DFT results

Calculations on the [Ru(CH2N5)2(H2O)4] species in an aqueous medium (octahedral, singlet, ligand bound by 2 ring N; ligand, in any protonation state: 5-aminotetrazolate) with B3LYP-D4/C-PCM with no outer waters yield a shortest bond length from Ru to the ligand's ring N of 2.006 Å, a longest bond length from Ru to the ligand's ring N of 2.026 Å, a shortest Ru–O_w bond distance of 2.140 angstrom and a greatest ruthenium–oxygen bond length to an aqua ligand of 2.192 angstrom.